First-principles data

Q: What does DFT (r2SCAN) give for ZnMnSi (P4/nmm) (remark: not the ground state)?
A: The transverse speed of sound in a polycrystal is 3.197 km/s and the elastic Debye temperature is 442.8 K.

Task: estimate the hybrid DFT (HSE06) result for Mg2LaNbO6 (C2/m).
Answer: calculated smallest direct gap 4.622 eV